First-principles data

| Compound | Space group | Method | Spin contribution to the magnetization [T] | experiment |
|---|---|---|---|---|
| hexagonal Fe₃LaSi₂ | No. 194 | r2SCAN with spin–orbit coupling | 0.75 | - |
| cubic CrPS | No. 198 | r2SCAN with spin–orbit coupling | 0.71 | - |
| cubic Cr₄GaZnSe₈ | No. 216 | r2SCAN with spin–orbit coupling | 0.50 | - |
| cubic IrNi₃ | No. 221 | r2SCAN with spin–orbit coupling | 0.82 | - |
| tetragonal EuCaH₂Cl₂ | No. 99 | r2SCAN with spin–orbit coupling | 0.77 | - |
| trigonal GdK₃Sb₂O₆ | No. 164 | r2SCAN with spin–orbit coupling | 0.36 | - |
| cubic CoFe₁₅ | No. 221 | r2SCAN with spin–orbit coupling | 2.57 | - |
| cubic GaPtRuFe | No. 216 | r2SCAN with spin–orbit coupling | 0.95 | - |
| cubic AlNi₇ | No. 225 | r2SCAN with spin–orbit coupling | 0.55 | - |
| FeGe | I4/mmm | r2SCAN with spin–orbit coupling | 0.95 | FeGe (B20, P213): saturation moment per atom = 0.5 μB (bulk, field-saturated helimagnet) |
| trigonal RbSnS₂O₈ | No. 147 | r2SCAN with spin–orbit coupling | 0.06 | - |
| cubic CrRb₃F₆ | No. 225 | r2SCAN with spin–orbit coupling | 0.19 | - |